[PBEsol on HSE06 geometries] HfZrO4 in Pc, F_O-N_O pair, polar orthorhombic phase, Hf and Zr in alternate (001) planes, charge -1, spin 1/2, on the O site with 1 Hf and 2 Zr at a mean 2.11 Å and the O site with 2 Hf and 2 Zr at a mean 2.19 Å, about C1 symmetry, nucleus: Zr with 6 O at 2.11 to 2.41 Å and 1 F at 2.17 Å, with the most spin (remark: hardly checked against measurements for such a metal; the orbital term is left out, and may be large; the isotropic part lacks core polarization): ⁹¹Zr anisotropic hyperfine coupling constant b (A∥ = a + 2b) = -11.1 MHz
[DD-PBE0 on HSE06 geometries] zircon (ZrSiO4), Al_Si center, charge +1, spin 1, about C2 symmetry, nucleus: Zr with 8 O at 2.06 to 2.30 Å, 2.22 Å from the atom with the most spin, mean of 2 alike (remark: a lower, rearranged state exists; the isotropic part lacks core polarization): ⁹¹Zr anisotropic hyperfine coupling constant b (A∥ = a + 2b) = 0.25 MHz
[DD-PBE0 on HSE06 geometries] monoclinic ZrO2 in P21/c, F on O's site next to Nb on Zr's site, charge 0, spin 1, on the O site with 3 Zr at a mean 2.09 Å, about C1 symmetry, nucleus: Zr with 7 O at 2.06 to 2.27 Å, 3.38 Å from the atom with the most spin (remark: hardly checked against measurements for such a metal; the isotropic part lacks core polarization): ⁹¹Zr anisotropic hyperfine coupling constant b (A∥ = a + 2b) = 0.24 MHz